DFT results

Crystal; Case; Theory; Remark; Transition level above valence band of Si (+2/+1) [eV]; Transition level above valence band of Si (+2/0) [eV]; Transition level above valence band of Si (+1/0) [eV]
regular Si-Si bond with added NH near the interface of SiO2 on Si(001); in the amorphous SiO₂, 0.2 Å away from interface 2; HSE; "one site in one model; one charge is only metastable; a lower structure may be missing; this method missed its lab check"; -0.16; -0.65; -1.14